Computed values

We ran PBEsol on Ge2BiSbTe5 in P1 (P1 order with 67% unlike pairs) (remark: doubtful: the cells may differ in a second way, such as a distortion that only some of them made, so their differences needn't come from the stated change) and found that its total energy with respect to the Cm-ordered phase is -2.164 meV per atom. We ran PBE on TaSbO5 in I4mm and found that its m_e* is 0.87 m₀. We ran PBE+D3(BJ) on InGaSe2 in R3m and found that its computed energy band gap is 0.3 eV. We ran PBEsol on YSeH in P-6m2 (+2.4% uniaxial strain along [11-20], other dimensions held) (remark: without LO-TO splitting) and found that its top zone-centre optical mode is 1090 cm⁻¹.